DFT results

sodium silver fluoride NaAgF2 (No. 166), substitutional Mg on the Na site (Mg_Na), on 1 of 7 sublattice sites; HSE; calculated width of the largest electronic gap close to EF 3.057 eV; calculated energy gap between occupied and unoccupied states 0.000 eV
Pd5PtAl2 intermetallic (No. 139); GGA-PBEsol; polycrystalline transverse sound velocity 2.475 km s⁻¹; Debye temperature (elastic) 341.2 K
SnSTe (C2); HSE; lattice constant a 6.104 Å; b 6.724 Å; c-axis lattice parameter 10.51 Å
Ag5Se (P-62m), (10-10) surface, 13.1 Å film; LDA (remark: doubtful: it includes the strain energy of another functional's geometry); surface energy per unit area 0.99 J m-2
Au12AgIn3 intermetallic (No. 38), neutral antisite Au on the In sublattice (Au_In) (site 2 of 2), supercell of 32 atoms; r²SCAN; mean radial shift ⟨Δr⟩ of the defect's first neighbours (negative if inward) -0.008 Å; maximum host-atom displacement Δr_max 0.019 Å
Fe3Pt2Ni5 (P4/mmm), (110) surface, 5.5 Å film; GGA-PBEsol; E_vac − EF 5.03 eV
hafnium zirconium titanium arsenide HfZrTi2As2 (No. 107), (100) face, slab thickness = 5.6 Å; GGA-PBEsol; average DOS within approximately ±0.2 eV of the Fermi level 1.449 states/eV per atom
hafnium tantalum tin sulfide Hf2TaSnS8 (No. 156), substitutional Sb on the Hf site (Sb_Hf) (site 2 of 2), on 1 of 8 sublattice sites; r2SCAN+D3(BJ); lattice constant a 3.584 Å; c-axis lattice parameter 23.57 Å; average distance from the impurity site to the 6 nearest atoms 2.573 Å; change in cell volume per atom 0.601 %